Compound & Space group & Functional & Result \\
\hline
Hf2VNiSi4 & Pm & PET-OMat-S (machine-learned potential) & shear modulus (Hill average) 53.25 GPa; Young's modulus (Hill average) 140.2 GPa; Poisson's ratio (Hill average) 0.317; longitudinal speed of sound in a polycrystal 5.086 km/s; transverse speed of sound in a polycrystal 2.634 km/s; elastic Debye temperature 350.9 K \\
Hf3Si3N8 & No. 159 & HSE06 & calculated band gap 3.55 eV \\